With r2SCAN, we obtain for V2TaNbC4 in Pmm2 a computed electronic band gap of 0.00 eV.
With LDA, we obtain for trigonal SnZnS2 in P3m1, trigonal a computed electronic band gap of 0.78 eV.